First-principles data

Al4 Co1 Ir2 La1 (space group No. 166), neutral $\mathrm{V_{Al}}$ center (4-fold site), simulation box of 32 atoms; DFT (LDA); density of states within about 0.4 eV of the Fermi level 0.533 states/eV per atom
Co4 Ti5 W1(101) slab (space group No. 123), 11.8 Å slab; DFT-PBEsol; calculated band gap 0.00 eV